Q: What does r²SCAN give for monoclinic RbAgIn (space group P2₁/m)?
A: The bulk modulus is 16 GPa.

Task: estimate the r²SCAN result for tetragonal ordered CuIn₀.₅Al₀.₅S₂ (space group I-4).
Answer: bulk modulus 80 GPa

Task: estimate the r²SCAN+U result for tetragonal Mg₂₄Zn₄Ni₃GeO₃₂ (space group I4/mmm).
Answer: bulk modulus 171 GPa

Q: What does r²SCAN+rVV10 give for trigonal SrSn₂ (space group P-3m1)?
A: The bulk modulus is 40 GPa.

Q: What does r²SCAN give for orthorhombic Ba₂Al₃Si (space group Pmm2)?
A: The bulk modulus is 44 GPa.

Task: estimate the r²SCAN result for monoclinic CaPtSi (space group P2₁/c).
Answer: bulk modulus 65 GPa

Q: What does r²SCAN give for monoclinic BaZr₅O₁₁ (space group P2₁/c)?
A: The bulk modulus is 111 GPa.

Task: estimate the r²SCAN+rVV10 result for triclinic TiGa₃₁Sb₂₄As₈ (space group P1).
Answer: bulk modulus 59 GPa

Q: What does LDA give for cubic HfNb₃C₄ (space group Pm-3m)?
A: The bulk modulus is 316 GPa.

Q: What does r²SCAN give for orthorhombic ErCoSi₂ (space group Cmcm)?
A: The bulk modulus is 138 GPa.

Task: estimate the r²SCAN+rVV10 result for orthorhombic AgCd₂GaSe₂S₂ (space group Fmm2).
Answer: bulk modulus 61 GPa

Task: estimate the r²SCAN+U result for cubic NdCu₃Ga₄O₁₂ (space group Im-3).
Answer: bulk modulus 218 GPa

Q: What does r²SCAN give for orthorhombic TiW₂Re (space group Immm)?
A: The bulk modulus is 277 GPa.

Q: What does r²SCAN give for Cu2ZnSiTe2S2 (space group C2)?
A: The bulk modulus is 65 GPa.

Q: What does r²SCAN+rVV10 give for monoclinic Ba₃HfTa₄O₁₅ (space group Pc)?
A: The bulk modulus is 170 GPa.

Q: What does GGA-PBEsol give for hexagonal YRu₃Si₂ (space group P6/mmm)?
A: The bulk modulus is 201 GPa.

Q: What does r²SCAN+U give for triclinic Bi₂FeGaO₆ (space group P1)?
A: The bulk modulus is 82 GPa.

Task: estimate the r²SCAN result for hexagonal CoZn₃ (space group P6₃/mmc).
Answer: bulk modulus 118 GPa

Task: estimate the r²SCAN result for orthorhombic Ca₃Y₂Si₃O₁₂ (space group Pnma).
Answer: bulk modulus 86 GPa

Task: estimate the r²SCAN result for WIr31 (space group Pm-3m).
Answer: bulk modulus 377 GPa

Task: estimate the r²SCAN+U result for monoclinic Zn₂MnPd₂O₈ (space group C2/m).
Answer: bulk modulus 151 GPa

Task: estimate the r²SCAN+rVV10 result for Na2CuSb (space group Cmcm).
Answer: bulk modulus 29 GPa

Task: estimate the r²SCAN+rVV10 result for ZrFeP (space group Pnma).
Answer: bulk modulus 162 GPa

Q: What does r²SCAN give for tetragonal Ca₅Ni₂Sb (space group I4/mcm)?
A: The bulk modulus is 38 GPa.

Q: What does r²SCAN give for NaMgN (space group P4/nmm)?
A: The bulk modulus is 68 GPa.

Task: estimate the r²SCAN+rVV10 result for CaY2O4 (space group Fd-3m).
Answer: bulk modulus 123 GPa

Task: estimate the r²SCAN result for monoclinic CaGe(PO₄)₂ (space group C2/c).
Answer: bulk modulus 92 GPa

Q: What does r²SCAN give for orthorhombic Cu₂CdO₃ (space group Pmmn)?
A: The bulk modulus is 79 GPa.

Task: estimate the r²SCAN result for monoclinic Ni₂Ge₃O₈ (space group C2/m).
Answer: bulk modulus 169 GPa

Task: estimate the r²SCAN result for monoclinic Cr₃NiP₄ (space group Pm).
Answer: bulk modulus 111 GPa

Q: What does r²SCAN give for cubic BaNbO₃?
A: The bulk modulus is 185 GPa.

Q: What does r²SCAN+rVV10 give for tetragonal ordered MgTe₀.₂Se₀.₈ (space group I-4m2)?
A: The bulk modulus is 48 GPa.